Computed values

With r2SCAN, we obtain for CuNi4La2Ge3 (#115) an incompressibility of 121 GPa.
Calculations on FeSc5 (#12) with r2SCAN yield an incompressibility of 59 GPa.
Calculations on Zn3Ag (#63) with r2SCAN yield an incompressibility of 100 GPa.
Calculations on Zn15Au (#187) with r2SCAN yield an incompressibility of 97 GPa.
With r2SCAN, we obtain for Dy2GeO5 (#15) an incompressibility of 77 GPa.
Calculations on Ga2Cu5Mn (#123) with r2SCAN yield an incompressibility of 136 GPa.
With r2SCAN, we obtain for Rh3Ca2Si (#166) an incompressibility of 129 GPa.
With r2SCAN+rVV10, we obtain for C8H6CrO4 (P-1) an incompressibility of 11 GPa.